First-principles data

Calculations on a Ga atom (bonded to 5 O; 2.59 Å from the defect) at interstitial H (charge -1; as a hydroxyl; nearest metals Ga at 2.4 Å, Ga at 2.5 Å, Ga at 2.6 Å, Ga at 2.6 Å and Ga at 2.9 Å) in amorphous Ga2O3 with LAK on r2SCAN geometries (remark: such values missed their lab check; a learned potential made the glass; metals trap two of the electrons; includes a lasting rearrangement of the glass) yield a quadrupole coupling C_Q of ⁷¹Ga of 23.8 MHz.

With r2SCAN+rVV10//rev-vdW-DF2, we obtain for the reaction Co(acac)3* → Co(acac)2* + acac* on Si-terminated CoSi2(111) precovered with 4.0 Si per nm² (1.49 nm² cell, acac: acetylacetonate) (remark: this method puts whole depositions too far uphill; the surface itself rearranges) a reaction energy (each species adsorbed separately) of -1.40 eV.